Relaxed structures from a DFT study of ZnEt2 adsorbed on β-Si3N4(0001) with 6.0 Cl and 6.0 NH per nm²

They can include metastable forms and reference structures, such as a clean host or a free molecule. Learned potentials proposed many of the starting structures, and made any amorphous part.

A slab (C4Cl9H37N60Si45Zn), relaxed in r2SCAN+rVV10 with the first 60 atoms held:
156
Lattice="13.1581 0 0 -6.5791 11.3953 0 0 0 33" pbc="T T F"
H 10.907 0.976 5
H 6.859 1.361 5
H 1.971 1.461 5
H 4.328 4.775 5
H 0.28 5.159 5
H 8.55 5.26 5
H -2.251 8.573 5
H 6.859 8.957 5
H 1.971 9.058 5
H 4.546 1.866 5.36
H -0.657 2.727 5.36
H 9.268 3.005 5.359
H -2.033 5.664 5.36
H 5.922 6.525 5.36
H 2.689 6.803 5.359
H 4.546 9.463 5.36
H -0.657 10.323 5.36
H -3.89 10.602 5.359
N 8.772 0 6.197
Si 10.487 0.212 6.197
Si 7.731 1.379 6.197
Si 1.52 2.207 6.197
N -0.203 2.392 6.197
N 4.609 2.426 6.197
N 8.752 2.779 6.197
N 2.193 3.798 6.197
Si 3.908 4.011 6.197
Si 1.152 5.177 6.197
Si 8.099 6.006 6.197
N -1.97 6.225 6.197
N 6.376 6.191 6.197
N 2.173 6.577 6.197
N -4.386 7.597 6.197
Si -2.672 7.809 6.197
Si 7.731 8.975 6.197
Si 1.52 9.804 6.197
N -0.203 9.989 6.197
N 4.609 10.023 6.197
N -4.406 10.375 6.197
N 4.386 0 7.649
N 10.985 1.02 7.649
N 1.97 1.372 7.649
N 6.782 1.406 7.649
Si 5.059 1.591 7.649
Si -1.152 2.42 7.649
Si 9.251 3.586 7.649
N -2.193 3.799 7.649
N 4.406 4.818 7.649
N 0.203 5.205 7.649
N 8.549 5.171 7.649
Si -1.52 5.389 7.649
Si 5.427 6.218 7.649
Si 2.672 7.384 7.649
N 4.386 7.597 7.649
N -2.173 8.617 7.649
N 1.97 8.969 7.649
N 6.782 9.003 7.649
Si 5.059 9.188 7.649
Si -1.152 10.017 7.649
Si -3.908 11.183 7.649
N 8.772 0 9.105
Si 10.488 0.205 9.097
Si 7.736 1.384 9.098
Si 1.512 2.209 9.098
N -0.215 2.388 9.098
N 4.618 2.419 9.098
N 8.755 2.789 9.099
N 2.193 3.799 9.104
Si 3.909 4.004 9.099
Si 1.156 5.182 9.098
Si 8.092 6.008 9.098
N -1.961 6.217 9.098
N 6.365 6.187 9.097
N 2.176 6.588 9.097
N -4.386 7.597 9.103
Si -2.669 7.802 9.098
Si 7.736 8.98 9.098
Si 1.512 9.806 9.098
N -0.214 9.987 9.097
N 4.617 10.015 9.098
N -4.404 10.387 9.097
N 10.969 1.024 10.55
N 8.562 5.182 10.55
N -2.189 8.623 10.549
N 6.786 8.987 10.549
N 4.385 0.002 10.645
N 1.981 1.384 10.551
N 6.786 1.389 10.551
Si 5.07 1.588 10.557
Si -1.16 2.413 10.558
Si 9.248 3.597 10.559
N -2.193 3.798 10.649
N 4.39 4.823 10.551
N 0.207 5.188 10.551
Si -1.509 5.386 10.558
Si 5.42 6.211 10.557
Si 2.67 7.395 10.557
N 4.386 7.596 10.646
N 1.982 8.98 10.55
Si 5.07 9.182 10.556
Si -1.161 10.011 10.555
Si -3.91 11.194 10.557
N -0.141 2.394 11.923
N 4.58 2.481 11.923
N 8.72 2.725 11.926
N 6.439 6.192 11.921
N -1.999 6.279 11.923
N 2.143 6.524 11.922
N -0.143 9.992 11.92
N 4.578 10.072 11.922
N -4.437 10.323 11.921
Si 10.464 0.214 11.986
Si 7.736 1.355 11.993
Si 1.538 2.223 11.993
Si 3.887 4.02 11.994
Si 1.156 5.155 11.994
Si 8.118 6.024 11.991
Si -2.692 7.818 11.991
Si 7.737 8.953 11.991
Si 1.534 9.817 11.992
N 2.194 3.799 12.06
N -4.383 7.599 12.053
N 2.193 11.394 12.061
H 4.571 1.95 12.785
H -0.592 2.689 12.78
H 9.169 2.997 12.792
H -2.002 5.752 12.787
H 5.983 6.459 12.784
H 2.603 6.786 12.785
H 4.579 9.545 12.787
H -0.602 10.246 12.785
H -3.98 10.587 12.785
Cl 10.978 1.098 13.788
Cl 2.05 1.349 13.796
Cl 6.723 1.341 13.799
Cl 4.389 4.901 13.796
Cl 0.143 5.147 13.796
Cl 8.633 5.157 13.792
Cl -2.191 8.697 13.795
Cl 2.035 8.944 13.795
Cl 6.729 8.945 13.792
H 4.428 9.861 15.309
H -1.887 3.345 15.506
H 8.754 2.975 15.58
H -2.697 4.715 16.251
C 10.664 3.645 16.364
C 4.45 9.76 16.395
C 9.375 2.82 16.47
H 4.512 8.689 16.62
Zn 9.604 0.914 16.693
H 2.312 9.91 16.712
H 5.386 10.213 16.732
C 3.226 10.418 17.04
H 8.771 3.186 17.308
H -1.866 3.533 17.251
H 3.261 10.283 18.128

A slab (C4Cl9H37N60Si45Zn), relaxed in r2SCAN+rVV10 with the first 60 atoms held:
156
Lattice="13.1581 0 0 -6.5791 11.3953 0 0 0 33" pbc="T T F"
H 10.907 0.976 5
H 6.859 1.361 5
H 1.971 1.461 5
H 4.328 4.775 5
H 0.28 5.159 5
H 8.55 5.26 5
H -2.251 8.573 5
H 6.859 8.957 5
H 1.971 9.058 5
H 4.546 1.866 5.36
H -0.657 2.727 5.36
H 9.268 3.005 5.359
H -2.033 5.664 5.36
H 5.922 6.525 5.36
H 2.689 6.803 5.359
H 4.546 9.463 5.36
H -0.657 10.323 5.36
H -3.89 10.602 5.359
N 8.772 0 6.197
Si 10.487 0.212 6.197
Si 7.731 1.379 6.197
Si 1.52 2.207 6.197
N -0.203 2.392 6.197
N 4.609 2.426 6.197
N 8.752 2.779 6.197
N 2.193 3.798 6.197
Si 3.908 4.011 6.197
Si 1.152 5.177 6.197
Si 8.099 6.006 6.197
N -1.97 6.225 6.197
N 6.376 6.191 6.197
N 2.173 6.577 6.197
N -4.386 7.597 6.197
Si -2.672 7.809 6.197
Si 7.731 8.975 6.197
Si 1.52 9.804 6.197
N -0.203 9.989 6.197
N 4.609 10.023 6.197
N -4.406 10.375 6.197
N 4.386 0 7.649
N 10.985 1.02 7.649
N 1.97 1.372 7.649
N 6.782 1.406 7.649
Si 5.059 1.591 7.649
Si -1.152 2.42 7.649
Si 9.251 3.586 7.649
N -2.193 3.799 7.649
N 4.406 4.818 7.649
N 0.203 5.205 7.649
N 8.549 5.171 7.649
Si -1.52 5.389 7.649
Si 5.427 6.218 7.649
Si 2.672 7.384 7.649
N 4.386 7.597 7.649
N -2.173 8.617 7.649
N 1.97 8.969 7.649
N 6.782 9.003 7.649
Si 5.059 9.188 7.649
Si -1.152 10.017 7.649
Si -3.908 11.183 7.649
N 8.772 0 9.104
Si 10.488 0.205 9.098
Si 7.736 1.384 9.098
Si 1.512 2.209 9.097
N -0.214 2.389 9.097
N 4.617 2.418 9.099
N 8.755 2.789 9.097
N 2.193 3.798 9.105
Si 3.91 4.003 9.099
Si 1.157 5.183 9.098
Si 8.091 6.008 9.099
N -1.962 6.217 9.096
N 6.364 6.186 9.098
N 2.177 6.588 9.098
N -4.386 7.597 9.105
Si -2.67 7.803 9.098
Si 7.736 8.981 9.099
Si 1.512 9.806 9.099
N -0.215 9.985 9.098
N 4.617 10.015 9.098
N -4.404 10.387 9.098
N 0.207 5.189 10.549
N 4.386 -0.001 10.648
N 10.97 1.024 10.55
N 1.981 1.383 10.55
N 6.786 1.391 10.55
Si 5.07 1.586 10.559
Si -1.162 2.413 10.556
Si 9.249 3.597 10.556
N -2.193 3.799 10.643
N 4.389 4.823 10.553
N 8.56 5.181 10.551
Si -1.51 5.385 10.555
Si 5.419 6.21 10.559
Si 2.671 7.396 10.557
N 4.387 7.597 10.647
N -2.19 8.621 10.551
N 1.982 8.98 10.551
N 6.787 8.988 10.552
Si 5.07 9.185 10.558
Si -1.16 10.009 10.559
Si -3.909 11.193 10.558
N -0.145 2.395 11.922
N 4.575 2.477 11.924
N 8.727 2.724 11.919
N 6.435 6.188 11.925
N -2.006 6.274 11.919
N 2.147 6.522 11.921
N -0.142 9.989 11.924
N 4.579 10.076 11.922
N -4.434 10.321 11.924
Si 10.466 0.22 11.994
Si 7.739 1.357 11.991
Si 1.532 2.226 11.986
Si 3.884 4.016 11.994
Si 1.154 5.158 11.991
Si 8.115 6.019 11.994
Si -2.694 7.814 11.993
Si 7.736 8.953 11.994
Si 1.537 9.819 11.993
N 8.773 -0.001 12.057
N 2.191 3.799 12.063
N 8.77 7.596 12.06
H 4.59 1.953 12.791
H -0.601 2.665 12.785
H 9.181 2.989 12.784
H -2.007 5.746 12.782
H 5.98 6.46 12.787
H 2.594 6.793 12.788
H 4.58 9.549 12.786
H -0.598 10.252 12.789
H -3.956 10.565 12.782
Cl 10.968 1.097 13.796
Cl 2.039 1.339 13.789
Cl 6.733 1.358 13.792
Cl 4.385 4.88 13.809
Cl 8.626 5.145 13.796
Cl 0.136 5.16 13.786
Cl -2.191 8.687 13.795
Cl 2.047 8.946 13.797
Cl 6.725 8.95 13.798
H 4.236 0.08 15.038
H -0.043 2.522 15.483
C 4.487 0.065 16.102
H 5.283 2.08 16.175
H -1.127 10.949 16.191
H 1.403 4.453 16.306
C -0.046 2.858 16.522
H -0.906 3.527 16.642
H -2.838 10.828 16.591
C 4.528 1.478 16.693
Zn 2.874 2.482 16.706
C 1.271 3.542 16.9
H -0.239 1.976 17.137
H 4.866 1.427 17.735
H 1.227 3.877 17.943

A slab (C4Cl9H37N60Si45Zn), relaxed in r2SCAN+rVV10 with the first 60 atoms held:
156
Lattice="13.1581 0 0 -6.5791 11.3953 0 0 0 33" pbc="T T F"
H 10.907 0.976 5
H 6.859 1.361 5
H 1.971 1.461 5
H 4.328 4.775 5
H 0.28 5.159 5
H 8.55 5.26 5
H -2.251 8.573 5
H 6.859 8.957 5
H 1.971 9.058 5
H 4.546 1.866 5.36
H -0.657 2.727 5.36
H 9.268 3.005 5.359
H -2.033 5.664 5.36
H 5.922 6.525 5.36
H 2.689 6.803 5.359
H 4.546 9.463 5.36
H -0.657 10.323 5.36
H -3.89 10.602 5.359
N 8.772 0 6.197
Si 10.487 0.212 6.197
Si 7.731 1.379 6.197
Si 1.52 2.207 6.197
N -0.203 2.392 6.197
N 4.609 2.426 6.197
N 8.752 2.779 6.197
N 2.193 3.798 6.197
Si 3.908 4.011 6.197
Si 1.152 5.177 6.197
Si 8.099 6.006 6.197
N -1.97 6.225 6.197
N 6.376 6.191 6.197
N 2.173 6.577 6.197
N -4.386 7.597 6.197
Si -2.672 7.809 6.197
Si 7.731 8.975 6.197
Si 1.52 9.804 6.197
N -0.203 9.989 6.197
N 4.609 10.023 6.197
N -4.406 10.375 6.197
N 4.386 0 7.649
N 10.985 1.02 7.649
N 1.97 1.372 7.649
N 6.782 1.406 7.649
Si 5.059 1.591 7.649
Si -1.152 2.42 7.649
Si 9.251 3.586 7.649
N -2.193 3.799 7.649
N 4.406 4.818 7.649
N 0.203 5.205 7.649
N 8.549 5.171 7.649
Si -1.52 5.389 7.649
Si 5.427 6.218 7.649
Si 2.672 7.384 7.649
N 4.386 7.597 7.649
N -2.173 8.617 7.649
N 1.97 8.969 7.649
N 6.782 9.003 7.649
Si 5.059 9.188 7.649
Si -1.152 10.017 7.649
Si -3.908 11.183 7.649
N 8.771 0 9.104
Si 10.488 0.205 9.098
Si 7.735 1.384 9.098
Si 1.513 2.209 9.098
N -0.214 2.388 9.097
N 4.617 2.418 9.099
N 8.755 2.789 9.096
N 2.193 3.798 9.105
Si 3.91 4.003 9.099
Si 1.157 5.183 9.098
Si 8.091 6.008 9.098
N -1.961 6.218 9.097
N 6.364 6.187 9.098
N 2.176 6.588 9.098
N -4.386 7.598 9.104
Si -2.669 7.803 9.098
Si 7.736 8.981 9.098
Si 1.512 9.806 9.099
N -0.215 9.985 9.099
N 4.617 10.015 9.098
N -4.404 10.387 9.098
N 10.968 1.025 10.549
N 8.561 5.182 10.549
N 4.386 0 10.648
N 1.981 1.383 10.552
N 6.786 1.392 10.551
Si 5.07 1.587 10.559
Si -1.162 2.412 10.555
Si 9.251 3.598 10.553
N -2.192 3.798 10.64
N 4.389 4.823 10.552
N 0.208 5.188 10.55
Si -1.508 5.384 10.554
Si 5.418 6.211 10.558
Si 2.669 7.396 10.559
N 4.386 7.598 10.649
N -2.189 8.62 10.552
N 1.98 8.981 10.553
N 6.786 8.988 10.551
Si 5.069 9.185 10.559
Si -1.161 10.009 10.56
Si -3.909 11.194 10.558
N -0.145 2.394 11.92
N 4.575 2.477 11.925
N 8.729 2.727 11.917
N 6.437 6.19 11.923
N -2.003 6.272 11.919
N 2.142 6.524 11.924
N -0.145 9.99 11.927
N 4.58 10.079 11.924
N -4.433 10.322 11.924
Si 10.463 0.222 11.992
Si 7.739 1.361 11.992
Si 1.532 2.224 11.991
Si 3.885 4.017 11.995
Si 1.155 5.155 11.994
Si 8.115 6.019 11.992
Si -2.694 7.81 11.99
Si 7.737 8.953 11.992
Si 1.534 9.821 11.995
N 8.771 0 12.057
N 2.192 3.798 12.061
N 8.772 7.595 12.057
H 4.586 1.953 12.792
H -0.604 2.654 12.784
H 9.182 2.993 12.782
H -2.001 5.745 12.783
H 5.98 6.451 12.787
H 2.596 6.79 12.788
H 4.574 9.551 12.788
H -0.599 10.262 12.79
H -3.965 10.577 12.785
Cl 10.957 1.109 13.792
Cl 2.029 1.353 13.802
Cl 6.74 1.375 13.794
Cl 4.387 4.894 13.799
Cl 0.143 5.15 13.797
Cl 8.625 5.147 13.796
Cl -2.189 8.672 13.799
Cl 6.731 8.95 13.799
Cl 2.045 8.95 13.8
H -2.102 11.328 14.908
H 6.347 11.309 15.622
C 4.444 0.004 16.001
H 4.541 1.074 16.223
H 0.005 10.976 16.231
H -1.019 9.556 16.395
C -0.961 10.626 16.611
Zn -3.891 10.825 16.57
C 6.393 11.243 16.71
H 7.313 9.281 16.826
H -0.04 0.865 17.083
H 5.408 10.913 17.054
C -5.647 10.301 17.173
H -0.934 10.729 17.698
H -5.632 10.243 18.267

A slab (C4Cl9H37N60Si45Zn), relaxed in r2SCAN+rVV10 with the first 60 atoms held:
156
Lattice="13.1581 0 0 -6.5791 11.3953 0 0 0 33" pbc="T T F"
H 10.907 0.976 5
H 6.859 1.361 5
H 1.971 1.461 5
H 4.328 4.775 5
H 0.28 5.159 5
H 8.55 5.26 5
H -2.251 8.573 5
H 6.859 8.957 5
H 1.971 9.058 5
H 4.546 1.866 5.36
H -0.657 2.727 5.36
H 9.268 3.005 5.359
H -2.033 5.664 5.36
H 5.922 6.525 5.36
H 2.689 6.803 5.359
H 4.546 9.463 5.36
H -0.657 10.323 5.36
H -3.89 10.602 5.359
N 8.772 0 6.197
Si 10.487 0.212 6.197
Si 7.731 1.379 6.197
Si 1.52 2.207 6.197
N -0.203 2.392 6.197
N 4.609 2.426 6.197
N 8.752 2.779 6.197
N 2.193 3.798 6.197
Si 3.908 4.011 6.197
Si 1.152 5.177 6.197
Si 8.099 6.006 6.197
N -1.97 6.225 6.197
N 6.376 6.191 6.197
N 2.173 6.577 6.197
N -4.386 7.597 6.197
Si -2.672 7.809 6.197
Si 7.731 8.975 6.197
Si 1.52 9.804 6.197
N -0.203 9.989 6.197
N 4.609 10.023 6.197
N -4.406 10.375 6.197
N 4.386 0 7.649
N 10.985 1.02 7.649
N 1.97 1.372 7.649
N 6.782 1.406 7.649
Si 5.059 1.591 7.649
Si -1.152 2.42 7.649
Si 9.251 3.586 7.649
N -2.193 3.799 7.649
N 4.406 4.818 7.649
N 0.203 5.205 7.649
N 8.549 5.171 7.649
Si -1.52 5.389 7.649
Si 5.427 6.218 7.649
Si 2.672 7.384 7.649
N 4.386 7.597 7.649
N -2.173 8.617 7.649
N 1.97 8.969 7.649
N 6.782 9.003 7.649
Si 5.059 9.188 7.649
Si -1.152 10.017 7.649
Si -3.908 11.183 7.649
N 8.772 0 9.106
Si 10.489 0.205 9.098
Si 7.736 1.384 9.098
Si 1.512 2.209 9.098
N -0.214 2.389 9.096
N 4.619 2.418 9.099
N 8.754 2.79 9.097
N 2.193 3.798 9.105
Si 3.91 4.003 9.099
Si 1.157 5.182 9.098
Si 8.091 6.008 9.098
N -1.962 6.218 9.097
N 6.364 6.187 9.098
N 2.176 6.588 9.098
N -4.386 7.597 9.105
Si -2.669 7.803 9.098
Si 7.736 8.981 9.099
Si 1.512 9.806 9.098
N -0.215 9.986 9.098
N 4.618 10.015 9.098
N -4.403 10.387 9.098
N 10.969 1.025 10.549
N 1.981 1.383 10.55
N 4.386 0 10.647
N 6.787 1.39 10.553
Si 5.07 1.587 10.559
Si -1.162 2.414 10.554
Si 9.248 3.598 10.555
N -2.194 3.799 10.642
N 4.392 4.821 10.553
N 0.207 5.189 10.55
N 8.56 5.183 10.551
Si -1.509 5.386 10.556
Si 5.419 6.21 10.559
Si 2.67 7.395 10.557
N 4.386 7.596 10.648
N -2.188 8.621 10.552
N 1.982 8.98 10.55
N 6.787 8.986 10.552
Si 5.07 9.184 10.558
Si -1.161 10.01 10.558
Si -3.91 11.194 10.559
N -0.144 2.402 11.916
N 4.578 2.477 11.926
N 8.726 2.725 11.921
N 6.437 6.191 11.924
N -2.002 6.275 11.921
N 2.144 6.522 11.921
N -0.142 9.995 11.922
N 4.578 10.076 11.923
N -4.433 10.32 11.924
Si 10.468 0.221 11.993
Si 7.74 1.357 11.992
Si 1.532 2.224 11.99
Si 3.886 4.016 11.995
Si 1.157 5.154 11.992
Si 8.116 6.021 11.994
Si -2.692 7.814 11.993
Si 7.737 8.953 11.995
Si 1.537 9.819 11.992
N 8.775 0 12.066
N 2.193 3.798 12.059
N -4.385 7.596 12.062
H 4.562 1.944 12.788
H -0.601 2.662 12.781
H 9.186 2.988 12.783
H -1.999 5.747 12.785
H 5.98 6.455 12.787
H 2.606 6.781 12.784
H 4.582 9.55 12.788
H -0.601 10.257 12.786
H -3.98 10.587 12.789
Cl 10.979 1.106 13.789
Cl 2.025 1.348 13.79
Cl 6.734 1.363 13.802
Cl 4.387 4.893 13.801
Cl 8.626 5.145 13.797
Cl 0.146 5.151 13.797
Cl -2.185 8.684 13.799
Cl 2.036 8.938 13.793
Cl 6.725 8.949 13.798
H 4.285 0.013 15.028
H 2.484 11.239 15.656
C 4.405 0.035 16.116
H 4.895 2.168 16.205
H 3.183 1.836 16.415
H -2.944 10.757 16.51
C 4.185 1.46 16.642
Zn -0.429 10.733 16.577
H 1.5 9.141 16.738
C 2.447 11.095 16.737
H 3.43 10.725 17.046
C 1.317 10.141 17.143
H 8.901 0.689 17.184
H 4.307 1.515 17.726
H 1.3 10.02 18.232

A slab (C4Cl9H37N60Si45Zn), relaxed in r2SCAN+rVV10 with the first 60 atoms held:
156
Lattice="13.1581 0 0 -6.5791 11.3953 0 0 0 33" pbc="T T F"
H 10.907 0.976 5
H 6.859 1.361 5
H 1.971 1.461 5
H 4.328 4.775 5
H 0.28 5.159 5
H 8.55 5.26 5
H -2.251 8.573 5
H 6.859 8.957 5
H 1.971 9.058 5
H 4.546 1.866 5.36
H -0.657 2.727 5.36
H 9.268 3.005 5.359
H -2.033 5.664 5.36
H 5.922 6.525 5.36
H 2.689 6.803 5.359
H 4.546 9.463 5.36
H -0.657 10.323 5.36
H -3.89 10.602 5.359
N 8.772 0 6.197
Si 10.487 0.212 6.197
Si 7.731 1.379 6.197
Si 1.52 2.207 6.197
N -0.203 2.392 6.197
N 4.609 2.426 6.197
N 8.752 2.779 6.197
N 2.193 3.798 6.197
Si 3.908 4.011 6.197
Si 1.152 5.177 6.197
Si 8.099 6.006 6.197
N -1.97 6.225 6.197
N 6.376 6.191 6.197
N 2.173 6.577 6.197
N -4.386 7.597 6.197
Si -2.672 7.809 6.197
Si 7.731 8.975 6.197
Si 1.52 9.804 6.197
N -0.203 9.989 6.197
N 4.609 10.023 6.197
N -4.406 10.375 6.197
N 4.386 0 7.649
N 10.985 1.02 7.649
N 1.97 1.372 7.649
N 6.782 1.406 7.649
Si 5.059 1.591 7.649
Si -1.152 2.42 7.649
Si 9.251 3.586 7.649
N -2.193 3.799 7.649
N 4.406 4.818 7.649
N 0.203 5.205 7.649
N 8.549 5.171 7.649
Si -1.52 5.389 7.649
Si 5.427 6.218 7.649
Si 2.672 7.384 7.649
N 4.386 7.597 7.649
N -2.173 8.617 7.649
N 1.97 8.969 7.649
N 6.782 9.003 7.649
Si 5.059 9.188 7.649
Si -1.152 10.017 7.649
Si -3.908 11.183 7.649
N 8.773 0.001 9.107
Si 10.489 0.207 9.099
Si 7.735 1.385 9.099
Si 1.514 2.212 9.097
N -0.214 2.39 9.096
N 4.617 2.417 9.095
N 8.754 2.791 9.098
N 2.194 3.8 9.108
Si 3.914 4.004 9.107
Si 1.158 5.182 9.099
Si 8.088 6.01 9.096
N -1.961 6.216 9.099
N 6.364 6.193 9.096
N 2.177 6.59 9.101
N -4.386 7.597 9.107
Si -2.668 7.801 9.098
Si 7.736 8.982 9.097
Si 1.514 9.806 9.099
N -0.212 9.984 9.097
N 4.618 10.017 9.098
N -4.404 10.387 9.096
N 1.982 1.385 10.548
N 10.971 1.028 10.552
N 6.785 1.395 10.552
Si 5.064 1.589 10.557
Si -1.157 2.417 10.556
Si 9.248 3.599 10.556
N -2.195 3.8 10.647
N 4.4 4.817 10.553
N 0.211 5.184 10.553
N 8.547 5.18 10.552
Si -1.505 5.385 10.558
Si 5.411 6.207 10.553
Si 2.67 7.397 10.561
N -2.186 8.619 10.551
N 1.984 8.984 10.554
N 6.788 8.993 10.552
Si 5.07 9.188 10.559
Si -1.16 10.01 10.554
Si -3.906 11.199 10.551
N -2.191 11.393 10.636
N 4.388 7.601 10.65
N -0.133 2.41 11.914
N 4.56 2.462 11.918
N 8.721 2.732 11.924
N 6.426 6.206 11.929
N -2.006 6.275 11.921
N 2.142 6.527 11.929
N -0.144 9.997 11.921
N 4.578 10.079 11.926
N -4.418 10.32 11.915
Si 10.466 0.223 11.993
Si 7.735 1.362 11.99
Si 1.549 2.236 11.989
Si 1.168 5.147 11.994
Si 8.108 6.03 11.984
Si -2.693 7.815 11.99
Si 7.744 8.963 11.987
Si 1.534 9.827 11.993
N 8.772 0.007 12.063
N 2.212 3.804 12.09
Si 3.932 4.044 12.051
N -4.387 7.599 12.061
H 6.008 6.642 12.742
H 4.567 1.92 12.773
H -0.589 2.666 12.78
H 9.21 2.967 12.779
H -1.998 5.749 12.785
H 2.487 6.885 12.81
H 4.564 9.548 12.789
H -0.603 10.257 12.784
H -3.96 10.584 12.777
H 5.574 4.665 13.742
C 4.487 4.776 13.683
H 4.273 5.848 13.748
Cl 10.971 1.11 13.793
Cl 1.992 1.304 13.786
Cl 6.732 1.369 13.807
Cl 0.14 5.171 13.798
Cl 8.618 5.153 13.795
Cl -2.189 8.688 13.799
Cl 2.04 8.961 13.8
Cl 6.735 8.959 13.791
H 2.741 4.109 14.828
H 4.111 3.002 14.903
C 3.829 4.055 14.866
H 4.136 4.495 15.822
H 7.092 4.073 16.074
Cl 4.438 7.672 16.108
Zn 5.822 6.141 16.492
H 8.928 5.76 16.662
C 7.024 4.723 16.951
C 8.413 5.164 17.417
H 9.044 4.298 17.634
H 6.526 4.136 17.729
H 8.363 5.765 18.326

A slab (C4Cl9H37N60Si45Zn), relaxed in r2SCAN+rVV10 with the first 60 atoms held:
156
Lattice="13.1581 0 0 -6.5791 11.3953 0 0 0 33" pbc="T T F"
H 10.907 0.976 5
H 6.859 1.361 5
H 1.971 1.461 5
H 4.328 4.775 5
H 0.28 5.159 5
H 8.55 5.26 5
H -2.251 8.573 5
H 6.859 8.957 5
H 1.971 9.058 5
H 4.546 1.866 5.36
H -0.657 2.727 5.36
H 9.268 3.005 5.359
H -2.033 5.664 5.36
H 5.922 6.525 5.36
H 2.689 6.803 5.359
H 4.546 9.463 5.36
H -0.657 10.323 5.36
H -3.89 10.602 5.359
N 8.772 0 6.197
Si 10.487 0.212 6.197
Si 7.731 1.379 6.197
Si 1.52 2.207 6.197
N -0.203 2.392 6.197
N 4.609 2.426 6.197
N 8.752 2.779 6.197
N 2.193 3.798 6.197
Si 3.908 4.011 6.197
Si 1.152 5.177 6.197
Si 8.099 6.006 6.197
N -1.97 6.225 6.197
N 6.376 6.191 6.197
N 2.173 6.577 6.197
N -4.386 7.597 6.197
Si -2.672 7.809 6.197
Si 7.731 8.975 6.197
Si 1.52 9.804 6.197
N -0.203 9.989 6.197
N 4.609 10.023 6.197
N -4.406 10.375 6.197
N 4.386 0 7.649
N 10.985 1.02 7.649
N 1.97 1.372 7.649
N 6.782 1.406 7.649
Si 5.059 1.591 7.649
Si -1.152 2.42 7.649
Si 9.251 3.586 7.649
N -2.193 3.799 7.649
N 4.406 4.818 7.649
N 0.203 5.205 7.649
N 8.549 5.171 7.649
Si -1.52 5.389 7.649
Si 5.427 6.218 7.649
Si 2.672 7.384 7.649
N 4.386 7.597 7.649
N -2.173 8.617 7.649
N 1.97 8.969 7.649
N 6.782 9.003 7.649
Si 5.059 9.188 7.649
Si -1.152 10.017 7.649
Si -3.908 11.183 7.649
Si 10.49 0.206 9.098
Si 7.736 1.382 9.098
Si 1.51 2.204 9.108
N -0.216 2.391 9.095
N 4.618 2.417 9.102
N 8.752 2.789 9.096
N 2.193 3.796 9.111
Si 3.908 4.002 9.098
Si 1.157 5.179 9.098
Si 8.09 6.007 9.098
N -1.961 6.218 9.096
N 6.363 6.185 9.099
N 2.178 6.585 9.095
N -4.386 7.596 9.107
Si -2.669 7.802 9.098
Si 7.739 8.983 9.097
Si 1.514 9.804 9.098
N -0.213 9.983 9.098
N 4.619 10.015 9.098
N -4.399 10.385 9.096
N 2.194 11.394 9.106
N 10.972 1.026 10.549
N 0.208 5.188 10.55
N 1.985 8.975 10.55
N 1.97 1.377 10.555
N 6.788 1.385 10.552
Si 5.071 1.585 10.561
Si -1.159 2.42 10.555
Si 9.247 3.597 10.554
N 10.959 3.801 10.636
N 4.383 4.822 10.554
N 8.555 5.181 10.552
Si -1.508 5.383 10.553
Si 5.417 6.207 10.558
Si 2.674 7.389 10.554
N 4.39 7.597 10.647
N -2.185 8.618 10.552
N 6.792 8.999 10.554
Si 5.073 9.185 10.557
Si -1.157 10.007 10.557
Si -3.909 11.201 10.554
N -2.19 11.392 10.649
N -0.152 2.425 11.915
N 4.582 2.476 11.93
N 8.727 2.721 11.919
N 6.436 6.197 11.923
N -2.011 6.269 11.918
N 2.158 6.503 11.912
N -0.137 9.985 11.922
N 4.585 10.076 11.923
N -4.414 10.32 11.927
Si 10.47 0.219 11.988
Si 7.743 1.35 11.991
Si 3.87 4.006 11.989
Si 1.161 5.138 11.99
Si 8.115 6.021 11.993
Si -2.69 7.81 11.99
Si 7.745 8.957 11.991
Si 1.542 9.814 11.99
Si 1.53 2.164 12.055
N 2.187 3.776 12.102
N -4.384 7.597 12.066
N 2.2 11.389 12.058
H -3.842 10.479 12.748
H 4.719 2.003 12.815
H -0.626 2.682 12.771
H 9.178 2.99 12.784
H -2.025 5.735 12.777
H 5.986 6.496 12.778
H 2.598 6.781 12.78
H 4.564 9.543 12.783
H -0.589 10.263 12.785
H 1.28 0.384 13.705
C 1.855 1.31 13.685
H 2.908 1.037 13.821
Cl 10.967 1.089 13.802
Cl 6.74 1.346 13.794
Cl 4.417 4.895 13.797
Cl 8.621 5.144 13.797
Cl 0.136 5.233 13.79
Cl -2.185 8.693 13.795
Cl 2.055 8.932 13.792
Cl 6.729 8.955 13.799
H 0.332 2.369 14.843
H 1.892 3.165 14.845
C 1.408 2.184 14.862
H 1.637 1.692 15.809
H 2.384 5.829 16.002
Cl 4.654 1.965 16.445
Zn 3.524 3.73 16.626
H 0.497 4.303 16.777
C 2.444 5.282 16.947
C 1.041 4.953 17.465
H 0.445 5.861 17.589
H 2.971 5.933 17.65
H 1.072 4.449 18.433
